Computed values

[DFT-PBE] ordered Ge0.5Si0.5O2 (P21), biaxial ε_∥ = -2.4%, (100) plane: average electron effective mass = 0.57 m₀
[DFT-PBEsol] W3Se5Te, sheet (remark: doubtful): electron affinity (EA) = 3.3 eV
[PET-OMat-S (machine-learned potential)] Nb3CS2 (P-3m1), at a pressure of 6 GPa: mean atomic volume = 14 A^3/atom
[DFT-PBE] WAs2 (C2/m), -2.4% biaxial strain in the (010) plane: mean density of states in a window of roughly ±0.2 eV centred on E_F = 0.416 states/eV per atom, strain energy = 21.03 meV atom⁻¹, mean in-plane stress σ_∥ (positive = tensile) = -8.160 GPa